First-principles data

1. (101) face of alpha-cristobalite SiO2 carrying 4.9 hydroxyls per square nanometre as single silanols, O atom (in CHO2Ru; bonded to C and Ru; accepting an H bond from O; one of 2 alike) of the adsorbed product of the step O-Ru(C5H5)* + HCOOH → O-Ru(O2CH)* + CpH (earlier: RuCp2 binds at O-H and loses Cp as CpH), coverage 0.61 per nm²: r2SCAN+rVV10 (remark: the product may have lower forms) bond length O-C 1.28 Å, bond length O-Ru 2.15 Å, hydrogen-bond length from H to its acceptor (accepted from O) 1.74 Å, height above the adsorbate-free surface's top heavy atom 1.5 Å
2. clean m-HfO2(001), O atom (bonded to C, and to 2 Hf of the surface) of intact adsorbed CO2, coverage 0.95 per nm²: r2SCAN+rVV10 (remark: the surface is metastable, as it has a lower form) bond length O-C 1.31 Å, shortest bond length O-Hf (to the surface) 2.28 Å, longest bond length O-Hf (to the surface) 2.30 Å, height above the adsorbate-free surface's top heavy atom 0.3 Å